Simulation summary

With r²SCAN, we obtain for a neutral Sc interstitial in Ca4Y3ScTe8 (R-3m) (32-atom cell) a largest shift of a host atom of 1.327 Å.
With MACE-MPA-0 (machine-learned potential), we obtain for Al_Sb× (site 7 of 8) in ordered In₀.₃₇₅Ga₀.₅Al₀.₁₂₅Sb (Cm, monoclinic) (supercell size: 48 atoms, reference: pure elements) a defect formation energy of 1.23 eV.
With PBEsol, we obtain for a (11-20) film of V2IrC (about 7 Å thick (on the ordered crystal's own axes), with Ru for the outermost Ir) a mean distance to the nearest neighbour of 2.089 Å, a height between the outermost atoms of 5.827 Å and a distance from a replaced site to the nearest atom of the rest of the film of 2.383 Å.
With TM, we obtain for Ti4CrWGa4 (P4/m) a volume of 15.5 Å³ per atom.
Calculations on a film with its surfaces parallel to the (001) planes of PdPtMg₃ (t_film ≈ 9 Å, surface ∥ parent {110}_tet, Zn replacing the outermost Mg) with HSE12s yield a calculated band gap of 0.00 eV.
With DD-RSH-CAM, we obtain for BiRb₃F₆ (R3, rhombohedral) a calculated widest gap near the Fermi level of 9.378 eV and a calculated gap between filled and empty levels of 9.378 eV.
Calculations on V_Al× (site 2 of 2) in Al₂Ga₄N₃P₃ (P2, monoclinic) (24-atom host supercell) with M11 (remark: doubtful) yield a net spin moment of the cell of 0.250 μB and a largest spin moment on one atom of 0.046 μB.
Calculations on Au_Sr× in AuSrF₄ (I4/mcm, tetragonal) (supercell size: 24 atoms, reference: pure elements) with optB88-vdW (remark: doubtful: it includes the strain energy of another functional's geometry) yield a defect formation energy of 10.27 eV.
Calculations on In_Pt in moncheite (PtTe₂) (1 out of 9) with LDA yield a density of states within about 0.4 eV of the Fermi level of 0.415 states/eV per atom.
Calculations on Fᵢ× in TaHf₄Se₁₀ (P-3m1, trigonal) (supercell size: 45 atoms, reference: pure elements) with HSE06+D3(BJ) (remark: doubtful: it includes the strain energy of another functional's geometry) yield a defect formation energy of -1.38 eV.
Calculations on the (100) surface plane of zircon-type VTmO₄ (film 3.5 angstroms in thickness) with PBEsol+SOC yield a net moment of 0.30 μB per atom.
With r2SCAN+SOC, we obtain for TiV6Mo5 (Cmmm) an energy of formation of -0.10 eV per atom.
With HISS, we obtain for Br_S (site 5 of 7) in ordered ZrSnS₃.₅Se₀.₅ (P3m1, trigonal) (with 3.57% bromine) (remark: doubtful) a net spin moment of the cell of 0.500 μB and a largest spin moment on one atom of 0.051 μB.
Calculations on AlPt₆Ta (P4/mmm, tetragonal) with r²SCAN yield a density of states within about 0.4 eV of the Fermi level of 0.272 states/eV per atom.
Calculations on CoHfGe (Pnma, orthorhombic) with r²SCAN yield an energy of formation of -0.62 eV per atom.
Calculations on FeVP (Pnma, orthorhombic) with PBEsol yield an energy of formation of -0.92 eV per atom.
Calculations on the (010) surface plane of IrMg₂Ca (Cmcm, orthorhombic) (film 10.2 angstroms in thickness) with PBEsol yield a surface energy of 0.69 J/m².
With PBEsol, we obtain for Cu_Co in CoCsCl₃ (P6₃/mmc, hexagonal) (1 out of 6) a density of states within about 0.4 eV of the Fermi level of 0.641 states/eV per atom, a spin polarisation near the Fermi level of -76.39 %, a net spin moment of the cell of 16 μB and a largest spin moment on one atom of 2.474 μB.
With PBEsol, we obtain for FeMnTa₂ (P4/mmm, tetragonal) a density of states within about 0.4 eV of the Fermi level of 0.701 states/eV per atom, a spin polarisation near the Fermi level of 38.94 % and a largest spin moment on one atom of 0.964 μB.
With PET-OMat-S (machine-learned potential), we obtain for Sn_Au× (site 5 of 5) in Sn₄GaAu₅ (P1, triclinic) (supercell size: 30 atoms, reference: pure elements) a defect formation energy of 0.62 eV.
With PET-MAD-S 1.6 (machine-learned potential), we obtain for Sc₄AsTe₃ (I4/mmm, tetragonal) a shear modulus (Hill average) of 32.95 GPa, a Young's modulus (Hill average) of 84.47 GPa, an elastic constant C11 of 159.1 GPa, an elastic constant C12 of 23.77 GPa, an elastic constant C13 of 26.52 GPa and an elastic constant C33 of 114.8 GPa.
With r2SCAN+SOC, we obtain for S_As× in ordered La₃AsSe₀.₅S₁.₅ (C2/m, monoclinic) (36-atom host supercell) a density of states within about 0.4 eV of the Fermi level of 0.478 states/eV per atom.
Calculations on V₃Ti₂C₄ (C2/m, monoclinic) with r²SCAN yield a density of states within about 0.4 eV of the Fermi level of 0.418 states/eV per atom.
Calculations on InAu₄Sr (F-43m, cubic) with r²SCAN yield an energy of formation of -0.45 eV per atom.
With HSE06, we obtain for the (101) surface plane of IrLi₄O₄ (I4/m, tetragonal) (film 9.8 angstroms in thickness) (remark: not the ground state) an electron affinity of 2.82 eV.
With r²SCAN, we obtain for ordered Ga₀.₇Al₀.₃ (P-1, triclinic) a lattice constant a of 2.882 Å, a lattice constant b of 5.708 Å and a lattice constant c of 10.54 Å.
With LDA, we obtain for a neutral Br vacancy in MoOBr4 (I4) (30-atom cell) (remark: doubtful: the moment doesn't fit the electron count, so bands are partly filled on this k-mesh) a net spin moment of the cell of 0.711 μB and a largest spin moment on one atom of 0.223 μB.
With PBEsol, we obtain for AgPdLa₂Ge₂ (P-6m2, hexagonal) a bulk modulus of 83 GPa.
Calculations on Y_Zr (site 2 of 3) in ordered Zr₀.₇₅Ti₀.₂₅Sb₀.₅As₀.₅ (P3m1, trigonal) (1 out of 12) with r2SCAN+SOC yield a density of states within about 0.4 eV of the Fermi level of 0.400 states/eV per atom.
With r2SCAN+D3(BJ), we obtain for SbP₃S₆ (Pmc2₁, orthorhombic) an energy of formation of -0.14 eV per atom.
With PBEsol, we obtain for the (100) surface plane of Zn₅NiTi₂ (I4/mmm, tetragonal) (film 7.7 angstroms in thickness) (remark: doubtful) a net moment of 0.18 μB per atom.
Calculations on the (110) surface plane of AuPdPt₄ (P4/mmm, tetragonal) (film 7.9 angstroms in thickness) with EAM (force field) yield a surface energy of 1.90 J/m².